{"compound": "a-InGaZnO₄ (low density, 5.24 g/cc)", "system": "Zn atom (neighbours O at 1.84, 1.90 and 1.96 Å; nearest metal In at 2.83 Å; 2.94 Å from the defect) at an O vacancy (charge +2; the missing O was bonded to 1 In, 1 Ga and 1 Zn; nearest metals In at 2.6 Å, Zn at 2.9 Å and Zn at 3.4 Å)", "method": "LAK on r2SCAN geometries", "remark": "such values missed their lab check; a learned potential made the glass; includes a lasting rearrangement of the glass", "⁶⁷Zn quadrupole coupling constant (C_Q) [MHz]": 49.5, "EFG asymmetry parameter η": 0.54}
{"compound": "ordered Hf₀.₅Zr₀.₅O₂", "space_group": "Pc, no. 7", "system": "W replacing Hf, net spin 2 μB at charge 0 and 3 μB at charge -1", "method": "HISS", "remark": "this method missed its lab check", "charge-state transition level (0/1-) referenced to the VBM [eV]": 5.36, "charge-state transition level (0/1-) under the CBM [eV]": 1.13}
{"compound": "H/Si(001)-(2×1)", "system": "reaction H* + H* → H2(g) (recombinative desorption) at the two atoms of one dimer (Si-H and C-H), 2.36 nm² cell", "method": "ωB97M-V//r2SCAN+rVV10 with a CCSD(T) cluster correction", "remark": "r2SCAN+rVV10 missed its lab check on barriers", "reaction barrier [eV]": 3.28, "reverse barrier height with respect to the products in their adsorbed state [eV]": 1.02}
{"compound": "NHN adsorbed on the Ru (10-11) facet", "method": "rev-vdW-DF2", "q_ads (Bader) [e]": -0.83, "ΔΦ upon adsorption (1 adsorbate per 0.93 nm²) [eV]": -0.29, "largest harmonic frequency of the adsorbed species [cm⁻¹]": 3345}
{"compound": "electron-impact cracking of RuCl₂(NH₂) gas to RuCl(NH₂)⁺ + Cl + 2e⁻", "method": "CCSD(T)//ωB97X-D3(BJ)", "remark": "not checked against measurements", "0 K thermochemical limit for the reaction [eV]": 11.52}
{"compound": "a-HfO₂ with a surface OH coverage of 6.7 per nm²", "system": "reaction O-[C3H9Si]* + Hf(OtBu)4 → O-Hf(OtBu)3* + [C3H9Si]OtBu (Hf(OtBu)4 = tetrakis(tert-butoxo)hafnium) at a full inhibitor layer of (dimethylamino)trimethylsilane (bound by SiMe3(NMe2) + H* → SiC3H9* + C2H7N; 2.5 per nm²), 1.19 nm² cell", "method": "rev-vdW-DF2//r2SCAN+rVV10", "remark": "not checked against measurements; crowded by its periodic images; one patch of a glass that a learned potential made", "surface reaction barrier starting from the adsorbed state [eV]": 2.22}
{"compound": "Ni2 cluster adsorbed on clean GaAs(110)", "system": "lowest form found, including any reaction with the surface", "method": "r2SCAN+rVV10", "remark": "this method missed its lab check; an atom lies within the surface; it reacts with the surface, and a lower structure may well be missing", "per-atom dissociation energy of the supported cluster into isolated adatoms [eV]": 0.01, "formation energy per metal atom (reference: bulk metal) [eV]": 1.12, "average binding energy per atom of the supported cluster, free-atom reference (positive = bound) [eV]": 3.73}
{"compound": "amorphous-phase Ga₂O₃", "system": "O atom (bonded to 3 Ga at 1.83 to 2.11 Å), defect-free, quenched sample 2", "method": "LAK on r2SCAN geometries", "remark": "such values missed their lab check; a learned potential made the glass", "C_Q (e²qQ/h) of ¹⁷O [MHz]": -3.75}
{"compound": "SiO₂ (amorphous, dried, strained and exposed Si, free OH: 1.4/nm²)", "system": "surface O atom (bonded to Si, and to Si of the adsorbate; 0.9 Å below the adsorbate-free surface's top heavy atom) beside reacted SiHMe3 (split into C3H9Si (on O) and H (on Si)), coverage 0.69 per nm²", "method": "PBEsol ΔSCF on r2SCAN+rVV10 geometries", "remark": "its lab check passed, but had no case like this; one small patch, and a learned potential made the glass; the surface is metastable, as it has a lower form; other products may be lower", "O 1s BE (vs. E_vac of the adsorbate-free surface, one-point calibration to experiment) [eV]": 537.45, "ΔBE(O 1s) vs. the substrate peak [eV]": -0.72}
{"compound": "rhombohedral YOF", "space_group": "R-3m, no. 166", "system": "Sb replacing Y", "method": "DD-RSH-CAM", "remark": "the host's gap may be too wide", "charge-state transition level (2+/0) referenced to the VBM [eV]": 3.82, "charge-state transition level (2+/0) under the CBM [eV]": 4.70}
{"compound": "gaseous Fe(OAc)2", "system": "name: bis(acetato)iron", "method": "ωB97M-V//ωB97X-D3(BJ)", "Fe 3d contribution to the orbital occupied by the extra electron in the rearranged anion [%]": 51, "Fe 4s contribution to the orbital occupied by the extra electron in the rearranged anion [%]": 45, "r.m.s. radius of the captured electron's orbital in the anion after structural rearrangement [Å]": 1.5}
{"compound": "amorphous indium zinc oxide with an atomic In:Zn ratio of 2:1", "system": "In atom (neighbours O at 2.10, 2.11, 2.21, 2.25 and 2.35 Å; nearest metal Zn at 3.09 Å; 2.03 Å from the defect) at an O vacancy holding one H (charge 0; as H on metal; the missing O was bonded to 3 In; nearest metals In at 2.0 Å, In at 2.0 Å, In at 2.7 Å, In at 3.4 Å and In at 3.5 Å)", "method": "HSE06 on r2SCAN geometries", "remark": "not checked against measurements; a learned potential made the glass; it may ionize in a larger cell; this method's Ga and In couplings were 30 to 70% too small in two measured radicals; the isotropic part lacks core polarization; this form is never the stable one in HSE06", "¹¹⁵In isotropic hyperfine coupling constant [MHz]": 750, "smallest-magnitude eigenvalue of the In-115 hyperfine matrix [MHz]": 719, "intermediate-magnitude principal value of the ¹¹⁵In hyperfine tensor [MHz]": 722, "largest-magnitude principal value of the ¹¹⁵In hyperfine tensor [MHz]": 809}
{"compound": "amorphous indium gallium oxide with an atomic In:Ga ratio of 3:1", "system": "In atom (bonded to 6 O at 2.11 to 2.43 Å), defect-free, quenched sample 3", "method": "HSE06 on r2SCAN geometries", "remark": "such values missed their lab check, which had only other elements; a learned potential made the glass", "¹¹⁵In quadrupolar coupling constant C_Q [MHz]": 235}
{"compound": "bare W(110) slab", "system": "C atom (bonded to 3 H and Si; one of 5 alike) of intact adsorbed SiMe3(NHSiMe3), coverage 0.88 per nm²", "method": "r2SCAN ΔSCF on r2SCAN+rVV10 geometries", "remark": "its lab check passed, but had no case like this; at best metastable, as a reacted form is lower; the hole is probably overscreened in this small cell; a charge-transfer final state, so the main line may lie higher", "binding energy E_b of the carbon 1s level with respect to the Fermi energy after calibration to one experimental line [eV]": 285.04}
{"compound": "an isolated pair of neutral As and Ir atoms", "system": "lowest electronic state found, head-on collision, by centre-of-mass energy", "method": "scalar-relativistic MP2", "remark": "not checked against measurements; lacks spin-orbit coupling, which matters here", "minimum approach distance at an energy of 1 eV [Å]": 1.686, "minimum approach distance at an energy of 3 eV [Å]": 1.642, "minimum approach distance at an energy of 10 eV [Å]": 1.535, "minimum approach distance at an energy of 30 eV [Å]": 1.372, "minimum approach distance at an energy of 100 eV [Å]": 1.143, "minimum approach distance at an energy of 300 eV [Å]": 0.912}
{"compound": "TiN(111), with a full layer of O in the places of the next N, and H on one O in three", "system": "reaction O-H* + Hf(NMe2)4 → O-Hf(NMe2)3* + HNMe2 (Hf(NMe2)4 = tetrakis(dimethylamido)hafnium) at a full inhibitor layer of trimethoxy(propyl)silane (bound by Si(nPr)(OMe)3 + H* → SiC5H13O2* + CH4O; 1.8 per nm²), less one molecule per cell,, 1.62 nm² cell", "method": "rev-vdW-DF2//r2SCAN+rVV10", "remark": "not checked against measurements", "ΔE_rxn (separated reactants → adsorbed products) [eV]": -1.83}
{"compound": "the transition state in the aqueous oxidation of the Si-Si bond of Si(SiH3)F2-SiH3 (a cluster model of silicon) by Br2", "system": "3 further explicit waters, etchant at 1 mol/L, one-step oxidation; at this point: Si-O forms, Si-Br forms, Si-Si breaks, Br-Br breaks and H transfer", "method": "B3LYP-D4/C-PCM", "Si–Si_LG distance (LG: leaving group) [Å]": 2.409, "imaginary-mode frequency ν_i (magnitude) [cm⁻¹]": 75, "internuclear distance of the nascent Si–O bond [Å]": 1.997, "angle between the forming bond and the leaving-group bond [degrees]": 84}
{"compound": "Pt(111) (clean surface)", "system": "tetrakis(dimethylamido)hafnium adsorbed on a full inhibitor layer of (dimethylamino)trimethylsilane (bound by SiMe3(NMe2) → SiC5H14N* + ½ H2; 1.8 per nm²), 1.67 nm² cell", "method": "optB88-vdW//r2SCAN+rVV10", "remark": "not checked against measurements", "adsorption energy of the intact molecule, negative when bound [eV]": -0.95}
{"compound": "gas-phase reaction ZrCl3 → ZrCl2 + Cl", "method": "a collision-limit estimate on r2SCAN-D4//PBE0-D3(BJ) with Lindemann falloff", "remark": "not checked against measurements; a ground state's spin is unsure", "log10 of an upper bound on the rate constant in s⁻¹ at 300 °C, in 100 Pa of N₂": -32.4}
{"compound": "monoclinic ZrO₂", "system": "vacancy–C defect pair (v_O–C_O), charge +1, spin 1/2, on the O site with 4 Zr at a mean 2.21 Å and the O site with 3 Zr at a mean 2.09 Å, about C1 symmetry, nucleus: C with 4 Zr at 2.14 to 2.39 Å, part of the defect and with the most spin", "method": "PBEsol on HSE06 geometries", "remark": "this charge is never the stable one", "¹³C Fermi contact term a [MHz]": 32.7, "¹³C anisotropic hyperfine parameter b (A∥ = a + 2b) [MHz]": 51.3, "net unpaired spin inside the atomic Voronoi polyhedron [electrons]": 0.624}
{"compound": "isolated neutral Ar–Ge atom pair", "system": "lowest electronic state found, classical scattering by the repulsive part of the potential, by centre-of-mass energy", "method": "scalar-relativistic ωB97M-V", "remark": "not checked against measurements", "diffusion cross section at 100 eV [Å²]": 3.75, "diffusion cross section at 300 eV [Å²]": 2.13, "diffusion cross section at 1000 eV [Å²]": 1.06, "diffusion cross section at 3000 eV [Å²]": 0.514}
{"compound": "an isolated pair of neutral Cr and Ba atoms", "system": "lowest electronic state found, relative to the separate atoms", "method": "scalar-relativistic Hartree-Fock", "remark": "not checked against measurements", "interaction energy at a separation of 2.2 Å [eV]": 3.404, "interaction energy at a separation of 2.4 Å [eV]": 2.039, "interaction energy at a separation of 2.6 Å [eV]": 1.247, "interaction energy at a separation of 2.8 Å [eV]": 0.777}
{"compound": "electron-impact ion-pair formation from gas-phase YI₂(OH) yielding YI₂⁺ and OH⁻", "method": "r2SCAN-D4//ωB97X-D3(BJ)", "remark": "not checked against measurements", "0 K thermochemical limit for the reaction [eV]": 10.31}
{"compound": "AlEt3 adsorbed on Ge(100)-(2×1), with one H on each dimer atom", "system": "coverage 0.78 per nm², intact", "method": "rev-vdW-DF2//r2SCAN+rVV10", "remark": "not checked against measurements; counts from the monomer, though the vapour can be largely dimers", "electronic adsorption energy ΔE_ads, exothermic negative [eV]": -0.68}
{"compound": "gaseous Al(C5Me5)", "system": "name: (pentamethylcyclopentadienyl)aluminium", "method": "r2SCAN-D4//ωB97X-D3(BJ)", "remark": "not checked against measurements", "IE_v [eV]": 7.11, "IP_ad [eV]": 6.78}
{"compound": "the reaction Sc(CH3C(CH2)CH3)Cl2* → ScCl2* + CH3C(CH2)CH3* on Al/Sc-terminated Al3Sc(111)", "method": "harmonic transition-state theory on rev-vdW-DF2", "remark": "this method missed its lab check on barriers; only an estimate, as no saddle converged", "log10 of the forward rate coefficient in s⁻¹ at 200 °C": 7.2, "log10 of the forward rate coefficient in s⁻¹ at 300 °C": 8.2, "log10 of the forward rate coefficient in s⁻¹ at 400 °C": 8.9, "300 °C reverse rate constant per site at unit coverages, log10(k/s⁻¹)": 11.4}
{"compound": "the gas-phase reaction MoCl(OH)4 → MoCl(OH)3 + OH", "method": "a collision-limit estimate on ωB97M(2)//PBE0-D3(BJ)", "remark": "not checked against measurements", "maximum possible log10 k∞ at 200 °C, k∞ in s⁻¹": -17.1, "maximum possible log10 k∞ at 300 °C, k∞ in s⁻¹": -11.0, "maximum possible log10 k∞ at 400 °C, k∞ in s⁻¹": -6.7}
{"compound": "Cu(111) (clean surface)", "system": "reaction [C5H7O2]* + HfCp2Cl2 → Cl* + [C5H7O2]Hf(C5H5)2Cl* (HfCp2Cl2 = dichlorobis(cyclopentadienyl)hafnium) at a full inhibitor layer of acetylacetone (enol) (bound by Hacac → C5H7O2* + ½ H2; 2.7 per nm²), 1.48 nm² cell, gas at 10 Pa", "method": "transition-state theory on r2SCAN+rVV10", "remark": "not checked against measurements; a higher saddle may lie on the way; a product has no bond to the surface, and might desorb; an unconfirmed saddle; with estimated vibrations", "log10 of the backward rate constant (s⁻¹) at 250 °C": -0.9}
{"compound": "gas-phase dissociative ionization e⁻ + i-C3F7 → CF3CF⁺ + CF3 + 2 e⁻", "system": "parent molecule: heptafluoroisopropyl radical", "method": "B2GP-PLYP-D3(BJ)//ωB97X-D3(BJ)", "remark": "not checked against measurements", "0 K thermochemical limit for the reaction [eV]": 14.06}
{"compound": "Si_Al substitutional defect at the Al₃Sc(111)/Ru(0001) coincidence-lattice interface", "system": "one solute atom per 0.87 nm², matched at 3:13 surface cells, rotated by 16.1°, Ru strained by 2.7% and 2.7%", "method": "RPBE", "remark": "not checked against measurements; an idealized interface, with no sites tried inside the Ru", "segregation energy at the most stable site, relative to a substitutional site in bulk Al₃Sc (negative = favorable segregation) [eV]": -0.39}
{"compound": "MnP-type NiSi", "space_group": "Pnma", "system": "Nb on Ni's site next to a vacancy of Ni, in the lowest form on its migration path", "method": "r2SCAN", "remark": "a rival form or path lies close; not checked against measurements", "relaxation volume [Å³]": 6.9}
{"compound": "K adatom defect on a suspended 1T-HfS₂ monolayer", "method": "r2SCAN+rVV10", "remark": "a shallow level, mostly set by the cell's size; depends on the cell's size; such values missed their lab check", "charge-state transition level (1+/0) referenced to the VBM [eV]": 1.40, "charge-state transition level (1+/0) under the CBM [eV]": 0.22, "absolute (+1/0) transition level (vacuum level = 0) [eV]": -5.30}